Calculated properties

crystal & symmetry & system & theory & remark & result \\
\hline
Sr6YAl(BO3)6 & R-3 & - & r2SCAN & - & (∂E_g/∂T)_V at 300 K -1.21 meV/K; band gap ZPR at fixed lattice parameters -817 meV; electron-phonon renormalization of the band gap at 300 K (fixed lattice) -1034 meV \\
Nowotny–Juza lithium zinc phosphide & - & - & r2SCAN & - & wavenumber of the highest-lying longitudinal polar phonon 427 cm^-1 \\
Zr2Pt2AlBi & I-42d & - & r2SCAN & - & powder d_eff 75.6 pm/V; largest nonlinear optical coefficient d with fundamental and second harmonic polarised in the same direction 103 pm/V; Miller's ratio 0.017 pm/V \\
monoclinic Ge2SeS & P2_1/m, no. 11 & hole-type charge carriers & PBEsol on HSE06 bands & - & high-energy cut-off of the phonon spectrum 38 meV \\
C14 TaMn2 & - & - & r2SCAN & In frozen waves, with the same functional and other k-points, the mode nearest to the one at 90 cm⁻¹ lies at 102, so that frequency is doubtful & pressure coefficient dω/dp of the highest optical phonon 3.1 cm-1/GPa; γ_i of the highest-frequency mode 1.03; min. Grüneisen γ (modes ≥ 50 cm-1) 0.0; B_0 118 GPa \\
TmAl3(BO3)4 & R32 & - & r2SCAN & - & maximum Pockels coefficient r_max 1.33 pm/V; maximum electro-optic figure of merit n³r 7.44 pm/V; maximum n³r/ε with ε along the applied field 0.77 pm/V \\
monoclinic Bi2GeO5 & C2/c, no. 15 & - & HSE06 & - & electronic dielectric constant 4.53; n 2.13; birefringence δ 0.057; sub-bandgap reflectance 0.130; electronic dipole polarizability 16.3 Å³ per formula unit \\
trigonal CaZrRuO6 & P-31c, no. 163 & - & r2SCAN & - & average phonon frequency 338 cm^-1; Debye temperature from the first moment of the phonon density of states 649 K; maximum phonon gap 13 cm^-1; vibrational zero-point energy 62.9 meV per atom; mass-specific isochoric heat capacity at 298 K 0.534 J g⁻¹ K⁻¹ \\